{"formula": "MgO₄", "sg": "P2/m", "xc": "DFT-PBEsol", "remark": "doubtful: a missing or small moment may come from starting with too little spin, or none", "formation enthalpy [eV per atom]": -0.81}
{"formula": "InSnO3", "sg": "P-31m", "case": "-0.8% biaxial strain in the (0001) plane", "xc": "DFT-r2SCAN", "median of the optical transition energies [eV]": 6.704, "strain-induced change in total energy [meV atom⁻¹]": 1.393, "average in-plane stress (tensile positive) [GPa]": -1.507}
{"formula": "CdCu₂SiSe₂Te₂", "sg": "Fmm2", "case": "biaxial ε_∥ = -2.25%, (100) plane", "xc": "PET-OMAD-S (machine-learned potential)", "average volume per atom [Å³ per atom]": 24.0}
{"formula": "HfZnN₂", "sg": "P3m1", "xc": "DFT-r2SCAN", "bulk modulus B_0 [GPa]": 201}